Simulation summary

Task: estimate the one-shot HSE06 on r2SCAN+rVV10 orbitals and geometries result for an unsupported 3-cation-layer Hf₀.₅Zr₀.₅O₂ (1̄11) slab cleaved from the monoclinic P21/c phase (alternating Hf and Zr planes, 4 O per surface per 44 Å² cell replaced by 2 F each) (remark: not checked against measurements; the k-mesh can miss a band edge).
Answer: surface ionization potential on the side where the vacuum level lies higher 10.60 eV, ionisation energy I measured to the lower of the slab's two vacuum levels 10.56 eV, E_vac − E_CBM at the surface with the higher vacuum level 4.37 eV and electron affinity (E_vac − EC), lower-E_vac surface 4.33 eV

Task: estimate the HSE06 on r2SCAN+rVV10 geometries result for a free-standing (101) film of 8 cation layers cut from polar orthorhombic (Pca21) ZrO2 (polar axis c, in-plane lattice relaxed, with areas as cut, bare, faces named by its polarization as cut) (remark: not checked against measurements; the film left that phase as it relaxed, and what it became depends on the search; the k-mesh can miss a band edge).
Answer: IP on the negative side of the polarization 6.60 eV, χ (P⁺ surface) 1.48 eV, electron affinity of the negative polar surface 1.48 eV and computed Eg (counting any surface states) 5.12 eV

Task: estimate the r2SCAN+rVV10 result for an antipolar Pbca HfO₂ (100) slab in vacuum (6 cation layers) (Miller indices referred to a 10.0 × 5.2 × 5.0 Å cell, 2 NH₃ adsorbed per 26 Å² surface cell on each side) (remark: the same calculation in HSE06 missed its lab check; sensitive to the arrangement of H; the k-mesh can miss a band edge).
Answer: mean bulk-based ionization potential (IP) of the top and bottom surfaces 4.63 eV

Task: estimate the one-shot HSE06 on r2SCAN+rVV10 orbitals and geometries result for a freestanding anatase (I41/amd) TiO₂ (100) slab with 8 cation layers (2×1 cell (72 Å²), 2 O on each side, each exchanged for 2 Cl) (remark: this method missed its lab check; the k-mesh can miss a band edge).
Answer: mean bulk-based ionization potential (IP) of the top and bottom surfaces 9.50 eV